DFT results

| Compound | Case | Method | Remark | Shortest bond length N-H [Å] | Longest bond length N-H [Å] | Bond length N-Si [Å] | Bond length N-Hf (to the adsorbate) [Å] | Hydrogen-bond length from H to its acceptor (donated to N) [Å] |
|---|---|---|---|---|---|---|---|---|
| β-Si$_3$N$_4$ (0001) facet functionalized with NH$_2$ at 6.0/nm² and NH at 6.0/nm² | surface N atom (bonded to 2 H and Si, and to Hf of the adsorbate; donating an H bond to N; 0.1 Å below the adsorbate-free surface's top heavy atom; one of 3 alike) beside the adsorbed product of the step Hf-N-H* + TaCl5 → Hf-N-TaCl4* + HCl (earlier: HfCl4 binds at N-H and loses Cl as HCl, then NH3 replaces the grafted group's Cl with NH2, releasing HCl (three times)), coverage 0.67 per nm² | r2SCAN+rVV10 | the product may have lower forms | 1.02 | 1.03 | 1.78 | 2.26 | 1.96 |